Simulation summary

FeS2O6F2 (C2, #5)
functional: r2SCAN+U
ΔHf: -1.7 eV per atom

Au2LaGeSi (I4mm, #107)
functional: r2SCAN
ΔHf: -0.7 eV per atom